| formula | symmetry | system | method | remark | result |
|---|---|---|---|---|---|
| monoclinic HfO2 | P21/c | S on O's site, on the O site with 3 Hf neighbours at a mean 2.08 Å, net spin 0 μB at charge +2 and 1 μB at charge +1 | HSE06 | it has rearranged away from the named sites; one charge is never the lowest (negative U); the host also self-traps holes; such barriers missed their lab check, and real ones can be far lower | hole capture barrier Eb (classical, CCD, initial charge state q = +1) 0.01 eV; Eb (Marcus), hole capture, q = +1 0.00 eV |
| alpha-quartz SiO2 | P3221 | P on Si's site, net spin 1 μB at charge 0 and 0 μB at charge -1, in a metastable form at charge -1 | HSE06 | one charge is never the lowest (negative U); from an extrapolated curve; such barriers missed their lab check, and real ones can be far lower | classical activation energy for electron capture at charge 0, from the CC diagram 0.00 eV |
| InGaZnO4 | P2/m | vacancy of Ga, with its cations ordered, net spin 0 μB at charge -1 and 1 μB at charge -2, in a metastable form at charge -1 | HISS | one charge is never the lowest (negative U); the same atoms are lower as another defect; a lower electronic state was found; the carrier changes its orbital on the way; one charge would lose its carrier to a band; such barriers missed their lab check, and real ones can be far lower | hole capture barrier Eb (classical, CCD, initial charge state q = -2) 0.52 eV; Eb (Marcus), hole capture, q = -2 0.41 eV |
| beta-silicon nitride | P63/m | silicon antisite on the nitrogen site (SiN), on N bonded to 3 Si at 1.74 Å on average, magnetization 1 μB per cell at charge 0 and 0 μB per cell at charge -1, not the lowest-energy form at charge 0 | HISS | one charge is never the lowest (negative U); such barriers missed their lab check, and real ones can be far lower | classical activation energy for electron capture at charge 0, from the CC diagram 1.90 eV; Marcus barrier for electron capture in charge state 0 1.21 eV; Eb (Marcus), hole capture, q = -1 0.97 eV |
| diamond cubic Si | Fd-3m | Ge on Si's site next to a vacancy of Si, net spin 1 μB at charge +1 and 0 μB at charge 0 | HSE06 | the spin is unsure; a lower electronic state was found; such barriers missed their lab check, and real ones can be far lower | hole capture barrier Eb (classical, CCD, initial charge state q = 0) 0.03 eV |
| wurtzite gallium nitride | - | calcium substituting for gallium adjacent to the nitrogen vacancy (CaGa–VN), N↑ − N↓ equivalent to 0 μB at q = +2 and 1 μB at q = +1 | DD-r²SCAN | from an extrapolated curve; such barriers missed their lab check, and real ones can be far lower | classical activation energy for electron capture at charge +2, from the CC diagram 0.85 eV |
| 4H-silicon carbide | - | beryllium substituting for carbon (BeC), k-type C site, M = 2 μB (q = +2), M = 3 μB (q = +1), metastable structure at q = +2 | DD-r²SCAN | it has rearranged away from the named sites; one charge is never the lowest (negative U); one vibration describes it poorly; such barriers missed their lab check, and real ones can be far lower | hole capture barrier Eb (classical, CCD, initial charge state q = +1) 0.02 eV; Eb (Marcus), hole capture, q = +1 0.01 eV |